Simulation summary

Task: estimate the GFN1-xTB (tight binding) result for CuAu-I Ga0.5Al0.5As (-2.25% (100) biaxial strain).
Answer: strain-induced change in total energy 8.346 meV per atom and mean in-plane stress (negative in compression) -2.628 GPa

Q: What does r²SCAN+D3(BJ) give for 4H-SnS2 (P63mc) (+4.5% biaxial strain in the (0001) plane)?
A: The strain-induced change in total energy is 41.77 meV per atom and the mean in-plane stress (negative in compression) is 6.082 GPa.

Task: estimate the LDA result for ordered In0.75Al0.25As (P3m1, #156) (+0.75% (0001) biaxial strain).
Answer: strain-induced change in total energy 1.196 meV per atom and mean in-plane stress (negative in compression) 0.987 GPa

Task: estimate the GGA-PBEsol result for 27R-silicon carbide (+1.6% (0001) biaxial strain).
Answer: strain-induced change in total energy 9.522 meV per atom and mean in-plane stress (negative in compression) 8.946 GPa

Task: estimate the GGA-PBEsol result for MgGeN2 (R3m) (+2% biaxial strain in the (10-10) plane).
Answer: strain-induced change in total energy 7.823 meV per atom and mean in-plane stress (negative in compression) 5.125 GPa

Task: estimate the PET-OMAD-S (machine-learned potential) result for ordered Sn0.25Si0.75 (Cmcm, #63) (-2% (001) biaxial strain).
Answer: strain-induced change in total energy 7.574 meV per atom and mean in-plane stress (negative in compression) -2.629 GPa

Q: What does GGA-PBEsol give for CuNa4KO2Se (P4/mmm, #123) (+3% [001] uniaxial strain, lateral dimensions fixed)?
A: The strain-induced change in total energy is 4.579 meV per atom and the uniaxial tensile stress (negative in compression) is 2.230 GPa.

Q: What does r²SCAN give for InPbCsCl6 (P312, #149) (-2.4% [11-20] uniaxial strain, lateral dimensions fixed)?
A: The strain-induced change in total energy is 1.610 meV per atom and the uniaxial tensile stress (negative in compression) is -0.581 GPa.

Task: estimate the MACE-MPA-0 (machine-learned potential) result for GaY3N (Pm-3m, #221) (ε_[001] = +1.6%, uniaxial).
Answer: strain-induced change in total energy 2.425 meV per atom and uniaxial tensile stress (negative in compression) 2.225 GPa

Task: estimate the r²SCAN+rVV10 result for Al2Mg2Te4Se (P-3m1, #164) (ε_[1-100] = +0.5%, uniaxial).
Answer: strain-induced change in total energy 0.143 meV per atom and uniaxial tensile stress (negative in compression) 0.309 GPa

Task: estimate the GGA-PBEsol result for Ga3AlP2As2 (P3m1) (+2.4% uniaxial strain along [1-100], other dimensions held).
Answer: strain-induced change in total energy 5.395 meV per atom and uniaxial tensile stress (negative in compression) 3.310 GPa

Q: What does r²SCAN give for CdB2PbO6 (R-3, #148) (-1.2% (10-10) biaxial strain)?
A: The strain-induced change in total energy is 2.049 meV per atom and the mean in-plane stress (negative in compression) is -2.439 GPa.

Q: What does r²SCAN give for B3P2Sb (Imm2, #44) (+3.6% [100] uniaxial strain, lateral dimensions fixed)?
A: The strain-induced change in total energy is 16.81 meV per atom and the uniaxial tensile stress (negative in compression) is 10.75 GPa.

Q: What does rVV10 give for ordered MoS0.5SeTe0.5 (Pm, #6) (-1% (001) biaxial strain)?
A: The strain-induced change in total energy is 2.576 meV per atom and the mean in-plane stress (negative in compression) is -1.902 GPa.

Q: What does SevenNet-l3i5 (machine-learned potential) give for GaCo3Mg2 (R-3m, #166) (+1% (0001) biaxial strain)?
A: The strain-induced change in total energy is 1.484 meV per atom and the mean in-plane stress (negative in compression) is 1.673 GPa.

Q: What does r²SCAN give for zircon-type hafnium silicate (ε_[001] = +0.5%, uniaxial)?
A: The strain-induced change in total energy is 0.337 meV per atom and the uniaxial tensile stress (negative in compression) is 1.995 GPa.

Q: What does PET-OMat-S (machine-learned potential) give for Al3PdZr2 (R-3m, #166) (ε_[1-100] = +1.5%, uniaxial)?
A: The strain-induced change in total energy is 2.104 meV per atom and the uniaxial tensile stress (negative in compression) is 2.570 GPa.

Task: estimate the WC result for B3As2Sb (I-4m2, #119) (+2% biaxial strain parallel to (001), zero out-of-plane strain).
Answer: strain-induced change in total energy 10.64 meV per atom and mean in-plane stress (negative in compression) 5.655 GPa

Q: What does optB86b-vdW give for Y3MgN (Pm-3m, #221) (+3% (001) biaxial strain)?
A: The strain-induced change in total energy is 15.74 meV per atom and the mean in-plane stress (negative in compression) is 3.479 GPa.

Q: What does rigid-ion Morse (force field) give for α-lithium oxide (ε_[111] = +3%, uniaxial)?
A: The strain-induced change in total energy is 3.879 meV per atom and the uniaxial tensile stress (negative in compression) is 5.032 GPa.

Q: What does AM05 give for chalcopyrite copper indium sulfide (I-42d, #122) (-3% (100) biaxial strain)?
A: The strain-induced change in total energy is 9.427 meV per atom and the mean in-plane stress (negative in compression) is -2.412 GPa.

Task: estimate the MACE-MPA-0 (machine-learned potential) result for BaTiO3 (Amm2) (+4.5% shear strain between [010] and [001]).
Answer: strain-induced change in total energy 1.463 meV per atom and shear stress τ 0.773 GPa

Task: estimate the r²SCAN+rVV10 result for TaAsO5 (P4/nmm, #129) (-3.6% [110] uniaxial strain, lateral dimensions fixed).
Answer: strain-induced change in total energy 12.70 meV per atom and uniaxial tensile stress (negative in compression) -9.040 GPa

Q: What does r²SCAN+rVV10 give for palladium diselenide (PdSe2) (P21/c, #14) (+2% biaxial strain parallel to (001), zero out-of-plane strain)?
A: The strain-induced change in total energy is 5.295 meV per atom and the mean in-plane stress (negative in compression) is 1.932 GPa.

Task: estimate the r²SCAN result for Mg7S2Se3Te2 (R3m, #160) (+1% (0001) biaxial strain).
Answer: strain-induced change in total energy 1.470 meV per atom and mean in-plane stress (negative in compression) 0.858 GPa

Task: estimate the MACE-MPA-0 (machine-learned potential) result for NiB4 (R-3m, #166) (+2% biaxial strain parallel to (0001), zero out-of-plane strain).
Answer: strain-induced change in total energy 8.330 meV per atom and mean in-plane stress (negative in compression) 8.701 GPa

Task: estimate the r²SCAN result for RhBaO6I (P312, #149) (shear strain of +6.75% between the [11-20] and [0001] directions).
Answer: strain-induced change in total energy 6.961 meV per atom and shear stress τ 2.026 GPa

Q: What does r²SCAN+SOC give for Ru5TaSi4 (P4/mmm, #123) (+0.75% (110) biaxial strain) (remark: doubtful)?
A: The strain-induced change in total energy is 1.836 meV per atom.

Task: estimate the SOGGA11 result for ZnHg2SeTe2 (Imm2, #44) (-3.6% [100] uniaxial strain, lateral dimensions fixed).
Answer: strain-induced change in total energy 9.145 meV per atom and uniaxial tensile stress (negative in compression) -2.292 GPa

Task: estimate the PET-OMat-S (machine-learned potential) result for GaAlAsSb (P3m1) (-2.4% biaxial strain in the (0001) plane).
Answer: strain-induced change in total energy 12.84 meV per atom and mean in-plane stress (negative in compression) -3.326 GPa

Q: What does BLYP give for w-boron nitride (P63mc, #186) (ε_[1-100] = +2.4%, uniaxial)?
A: The strain-induced change in total energy is 9.466 meV per atom and the uniaxial tensile stress (negative in compression) is 19.66 GPa.

Task: estimate the MACE-MPA-0 (machine-learned potential) result for rocksalt cadmium sulphide (+2% (111) biaxial strain).
Answer: strain-induced change in total energy 5.767 meV per atom and mean in-plane stress (negative in compression) 2.167 GPa